Simulation summary

* HfTiCu (P4/nmm, No. 129), +1.5% equibiaxial strain in (110), other strain components zero: OFR2 DOS within ~0.2 eV of E$_{F}$ 0.549 states/eV per atom
* Fr$_{4}$NaAg$_{3}$S$_{4}$ (C2/m, No. 12), at 4 GPa: HSE06 computed band-gap energy 2.83 eV
* NbCu7 (Fm-3m), +1.6% biaxial strain in the (001) plane, other dimensions held: PBEsol+DMFT largest local d moment surviving at long times in the paramagnet 1.124 μ_B, highest instantaneous on-site magnetic moment of the d electrons 2.058 μ_B
* Zr$_{4}$TaC$_{5}$ (I4/m, No. 87): BEEF-vdW E$_{form}$ -0.89 eV atom⁻¹
* V$_{3}$NbHf$_{2}$N$_{6}$ (P3m1, No. 156), lattice fixed to that of Cr$_{3}$NbHf$_{2}$N$_{6}$: r2SCAN ⟨d$_{NN}$⟩ 2.140 Å, average distance from the V site to its 6 nearest neighbors 2.136 Å
* CuMnPO$_{5}$ (P-1, No. 2): MACE-MPA-0 (machine-learned potential) lowest optical phonon frequency at Γ (imaginary shown as negative) 79.84 cm^-1
* PdGe$_{3}$P$_{4}$ (I-42m, No. 121): r2SCAN volume per atom 20.0 Å^3/atom
* Sc4PdAg3 (P4/mmm): PBEsol volume per atom 18.8 Å^3/atom